Relaxed structures from a DFT study of the gas-phase oxidative addition Rh(EtCp) + CH4 → RhH(EtCp)(CH3)

They can include metastable forms and fragments. Learned potentials proposed many of the starting structures.

A free molecule (8 C, 13 H and 1 Rh atoms, singlet), relaxed in ωB97X-D3(BJ):
22
pbc="F F F"
Rh 0.926 0.201 1.047
C 0.485 2.176 1.056
H 1.331 2.555 1.675
H -0.442 2.51 1.544
H 0.554 2.635 0.057
C -2.129 0.588 -0.927
H -3.221 0.588 -1.068
H -1.876 1.314 -0.142
H -1.675 0.935 -1.869
C -1.637 -0.806 -0.546
H -1.912 -1.53 -1.334
H -2.137 -1.143 0.375
C -0.152 -0.905 -0.333
C 0.51 -1.899 0.498
H 0.007 -2.588 1.177
C 1.891 -1.735 0.341
H 2.666 -2.275 0.883
C 2.126 -0.728 -0.68
H 3.104 -0.394 -1.025
C 0.888 -0.259 -1.128
H 0.722 0.511 -1.881
H -0.03 0.249 2.279
